Simulation summary

## YSc2InN4 (I-4m2), -2% biaxial strain in the (001) plane
DFT (PBE) results
strain along the (001) plane normal: 1.487 %